DFT results

According to r2SCAN+rVV10, PaCBr(001) surface (P4/nmm, No. 129) has an ionization potential (semilocal DFT) of 5.31 eV and an electron affinity Eea calculated with a semilocal XC functional of 4.27 eV. At the r2SCAN+rVV10 level, LiCuTe (P63mc) shows a calculated energy gap of 1.39 eV. At the r2SCAN+rVV10 level, 2H-SiC(10-10) surface shows an ionisation energy of 5.80 eV. Experimentally, SiC (cubic, F-43m) has an ionisation energy of 7 eV (photoemission threshold). According to TASK, TaYON2 (Cc, No. 9) has a calculated TASK lowest direct band gap minus fundamental band gap of 0.09 eV.